Simulation summary

At the r2SCAN meta-GGA level, a (010)-oriented surface of orthorhombic Ge2Pd2Pt (Cmc2_1) (slab thickness = 20.4 Å) shows a surface energy of 1.0 J/m².
At the r2SCAN meta-GGA level, a rhenium atom occupying a cadmium lattice site in ilmenite CdO3Sn (R-3) (site fraction 1/8) (remark: doubtful) shows a maximum local spin moment of 1.718 μB.
According to r²SCAN+D3(BJ)-ATM, a nanosheet of HSe2Y has an electron affinity of 4.1 eV.
At the EV93 level, a neutral vacancy on the oxygen sublattice in tetragonal O4PtRb3 (I4/mmm) (32 atoms per supercell) shows an electronic DOS in a window of about ±0.4 eV centered on the Fermi energy of 0.773 states/eV per atom.
According to DFT (PBEsol), monoclinic CdHgSe5Te3Zn6 (Cm) (remark: doubtful: the gap is so narrow that the bands may be inverted) has a hole effective mass (harmonic mean over directions) of 0.137 m_0.
According to r2SCAN meta-GGA, a (100)-oriented surface of orthorhombic BiSb3Te6 (Imm2) (slab thickness = 4.3 Å) has a surface energy of 0.1 J/m².
At the DFT (PBEsol) level, monoclinic Cu2GeSeTe2 (Cm) shows an electronic DOS in a window of about ±0.4 eV centered on the Fermi energy of 0.314 states/eV per atom.
According to HSE06 hybrid DFT, monoclinic Lu2Mg3N3O3Sc (C2/m) has a θD^el of 653.1 K.
At the AM05 level, a (11-20)-oriented surface of rhombohedral CRhTi2 (R-3m) (slab thickness = 7.4 Å) shows a workfunction of 3.0 eV.
At the r²SCAN+SOC level, a neutral gold self-interstitial in orthorhombic Ag3Au8Ga2 (Cmmm) (26-atom cell, chemical potentials of the pure elements) (remark: doubtful: it includes the strain energy of another functional's geometry) shows a formation enthalpy of -0.4 eV.
According to DFT (PBEsol), a (100)-oriented surface of tetragonal GaMnPd2 (I4/mmm) (slab thickness = 5.9 Å) has an electronic DOS in a window of about ±0.2 eV centered on the Fermi energy of 0.534 states/eV per atom, a spin polarization around the Fermi energy of -16.82 % and a maximum local spin moment of 4.208 μB.
According to r2SCAN meta-GGA, a (11-20)-oriented surface of hexagonal Ni2SbSn (P-6m2) (slab thickness = 9.8 Å) has a workfunction of 4.7 eV.
At the r2SCAN meta-GGA level, monoclinic As2Ca3PS3Y3 (Cm) shows a bulk modulus B of 68 GPa.
According to optB88-vdW, a (0001)-oriented surface of rhombohedral Ir2RhSc4 (R-3m) (slab thickness = 7.3 Å) (remark: doubtful: it includes the strain energy of another functional's geometry) has a surface energy of 1.4 J/m².
According to HSE12s, a neutral vacancy on the aluminum sublattice (site 3 of 3) in tetragonal Al5IrRh4 (P4/mmm) (40 atoms per supercell) has an electronic DOS in a window of about ±0.4 eV centered on the Fermi energy of 0.138 states/eV per atom.
According to MACE-MPA-0 (machine-learned potential), the (100) surface of SrRh2Zn2 (I4/mmm) (8.5 Å film) has a surface energy of 0.9 J/m².
According to DFT-LDA, a (100)-oriented surface of orthorhombic Au3InSn (Pmmn) (slab thickness = 7.4 Å) has a workfunction of 4.7 eV.
According to HSE06 hybrid DFT, Se substituting for Sb in Ga2AlPSb2 (I-4m2) (1 in 10) has a calculated widest DOS gap near the Fermi level EF of 1.147 eV and a calculated occupied-unoccupied gap of 0.000 eV.
At the r2SCAN meta-GGA level, a neutral vacancy on the nickel sublattice in hexagonal Hf2Ni3Pt3 (P6_3/mmc) (48 atoms per supercell) shows an average outward breathing displacement of the defect's nearest neighbours of 0.011 Å and a maximum host-atom displacement Δr_max of 0.111 Å.
According to DFT (PBEsol), P substituting for N in FeCo2InN (P4/mmm) (1 in 6) has an electronic DOS in a window of about ±0.4 eV centered on the Fermi energy of 1.024 states/eV per atom, a spin polarization around the Fermi energy of -34.13 %, a total spin magnetic moment of the cell of 17.88 μB and a maximum local spin moment of 1.603 μB.
At the DFT (PBEsol) level, a (100)-oriented surface of orthorhombic F5Rb2Ti (Immm) (slab thickness = 10.0 Å) shows a surface energy of 0.4 J/m².
According to LAK, a neutral P interstitial in Rb2PdP2 (Cmcm) (30-atom cell, from the pure elements) (remark: doubtful: it includes the strain energy of another functional's geometry) has a formation enthalpy of 0.4 eV.
At the DFT (PBEsol) level, tetragonal Ag3Cu2 (P4mm) shows an electronic DOS in a window of about ±0.2 eV centered on the Fermi energy of 0.299 states/eV per atom.
According to r2SCAN meta-GGA, neutral interstitial hydrogen in cubic Cu7Rh (Fm-3m) (32 atoms per supercell) has a maximum host-atom displacement Δr_max of 0.053 Å.